Simulation summary

Crystal; Space group; System; Functional; net magnetic moment μ [μB per atom]
NiPt3; No. 221; at the lattice parameters of TaPt3; r2SCAN+SOC; 0.47
Ca4Al3CoO10; C2; -; hybrid DFT (HSE06); 0.11
TiCuAl; No. 74; -; hybrid DFT (HSE06); 0.49
TiWCrC3; No. 156; -; hybrid DFT (HSE06); 0.38